{"formula": "Pd2PtSc", "sg": "No. 123", "xc": "DFT-r2SCAN", "elastic Debye temperature [K]": 332.4}
{"formula": "RuNbSi", "sg": "No. 62", "xc": "PET-OMat-S (machine-learned potential)", "bulk modulus [GPa]": 218}
{"formula": "Pd8IrCoNb2", "sg": "No. 115", "xc": "DFT-r2SCAN", "volume [Å³ per atom]": 15.7}
{"formula": "SnSiMn6Ge4", "sg": "No. 191", "xc": "DFT-PBEsol", "net moment [μB per atom]": 0.91}
{"formula": "Fe7Mn", "sg": "No. 139", "xc": "PET-OMat-S (machine-learned potential)", "bulk modulus [GPa]": 147}
{"formula": "PbRb2Te2", "sg": "No. 72", "case": "under biaxial strain of +0.75% in the (001) plane", "xc": "PET-OMat-S (machine-learned potential)", "volume [Å³ per atom]": 49.1}
{"formula": "Sn3AuNi2Pd6", "sg": "No. 12", "xc": "SG4", "volume [Å³ per atom]": 15.3}
{"formula": "PtRh5Fe2", "sg": "No. 139", "case": "under biaxial strain of +1.5% in the (001) plane", "xc": "DFT-PBEsol", "density of states within about 0.2 eV of the Fermi level [states/eV per atom]": 0.999, "spin polarisation near the Fermi level [%]": 25.11, "largest spin moment on one atom [μB]": 3.000, "energy relative to the unstrained cell [meV/atom]": 6.188, "mean in-plane stress, positive in tension [GPa]": 4.847}